Compound, Case, Method, E_mix (reference: NbSnPtS₆ and NbSnPtSe₆ sheets of the same type) [meV per atom]
NbSnPtSe₄S₂, 2D sheet, optB88-vdW, 2.081